Compound & Symmetry & System & Theory & Density of states within about 0.4 eV of the Fermi energy [states/eV per atom] \\
\hline
Ca$_5$Y$_3$S$_8$ & R$\bar{3}$m & neutral nitrogen interstitial ($\mathrm{N_{i}}$), 32-atom cell & DFT-LDA & 0.189 \\